Calculated properties

crystal	symmetry	system	theory	remark	energy of defect formation with the Fermi level at the gap centre [eV]
CdZnTe2	P-4m2, #115	point defect F_Te, at the chemical potential limit most favorable to the defect	r2SCAN+rVV10 with HSE06 band edges	-	1.57
Ca2Ta2O7	C2/m, #12	point defect Ni_Ta, at the chemical potential limit most favorable to the defect	r2SCAN with HSE06 band edges	further charges may be stable	2.22
Gd2S3-type Y2O3	-	point defect Vac_O, 4c site at fractional coordinates (0.36, 0.25, 0.56), growth optimized for forming this defect	r2SCAN with HSE06 band edges	-	-2.84
Sr2ZnTiS5	Cmc2_1, #36	point defect Vac_Ti, at the chemical potential limit most favorable to the defect	r2SCAN with HSE06 band edges	further charges may be stable; By its imaginary polar vibration the perfect crystal would distort at 0 K, and these numbers are for the undistorted form	1.22